crystal & space group & case & functional & result \\
\hline
Ni3In2 & P63/mmc & - & BEEF-vdW & density 8.44 g/cm³; states at Fermi level 0.32 per eV per atom \\
Cu4 Fe1 Li1 O8 & #12 & - & r2SCAN & magnetic moment 0.36 μB/atom \\
Br7 F3 Fe4 & #1 & - & r2SCAN+U+rVV10 & calculated band gap 1.67 eV \\
As2 Pd1 & #205 & - & r2SCAN & formation energy -0.35 eV/atom \\
hexagonal Na3P & - & start: r²SCAN & GW (G0W0 from r2SCAN) & calculated band gap 1.57 eV \\
Bi3 Sm1 & #229 & - & r2SCAN+rVV10 & density 9.34 g/cm³; energy above competing phases 228 meV/atom; states at Fermi level 0.45 per eV per atom \\
Ba2 O6 Pd1 W1 & #225 & - & PBE & formation energy -2.15 eV/atom \\
As2 Ba1 Ge1 Mn4 & #123 & - & r2SCAN & calculated least direct gap 0.47 eV \\
Au1 Sc4 Te2 & #140 & - & PBE & volume 24.5 Å³/atom \\
Sr2Cd2P2Te & R-3m & - & DD-r2SCANH with spin-orbit coupling & calculated band gap 1.63 eV \\
Dy1 Rb1 Te3 Zn1 & #63 & - & r2SCAN & formation energy -1.30 eV/atom \\
Ba2HgMoO6 & R-3 & - & r2SCAN & volume 15.0 Å³/atom \\